Calculated properties

We ran r2SCAN meta-GGA on Sn5S2Se2Te in R3m, no. 160 (remark: without LO-TO splitting) and found that its maximum zone-center phonon frequency (no LO-TO splitting) is 219 cm-1.
When In2Ga4NP4As in P1 (+1% biaxial strain in the (100) plane, other dimensions held) is calculated with GFN1-xTB (tight binding), the average in-plane stress (σ_xx + σ_yy)/2 (tensile > 0) is 1.564 GPa.
When indium aluminum nitride (InAl2N3) in P-3m1, no. 164 (+1.6% uniaxial strain along [11-20]) is calculated with r2SCAN meta-GGA, the strain energy per atom is 2.841 meV/atom and the σ (uniaxial, tension positive) is 5.987 GPa.
When Co2PdAl3 in P4/mmm is calculated with AM05, the heat of formation is -0.70 eV atom⁻¹.
We ran r2SCAN meta-GGA on sphalerite-type cadmium selenide (-0.8% uniaxial strain along [111]) and found that its length of lattice vector a is 6.132 Å, its density is 5.513 g/cm3, its mean distance to the closest neighbouring atom is 2.653 Å, its minimum first-shell distance around Se is 2.653 Å, its longest center-to-vertex distance in the Se coordination polyhedron is 2.656 Å and its strain averaged over the two transverse directions is 0.248 %. When unstrained CdSe (zincblende, F-43m) is measured, a = 6.04 Å and the density is 5.74 g/cm³ (300 K).
When the Zr-Ag compound Zr2Ag3 in P4/nmm, no. 129 (+1% biaxial strain in the (100) plane) is calculated with DFT (PBEsol), the density of states within about 0.2 eV of the Fermi energy is 0.611 states/eV per atom, the strain energy per atom is 0.750 meV/atom and the average in-plane stress (σ_xx + σ_yy)/2 (tensile > 0) is 0.748 GPa.
When the W-Pt-Rh compound WPtRh in I4mm, no. 107 is calculated with r2SCAN meta-GGA, the electron-phonon resistivity at 300 K is 12.7 uOhm cm.
We ran rSCAN on TaIrGe in P-6m2 and found that its atomic volume is 15.3 Å³/atom.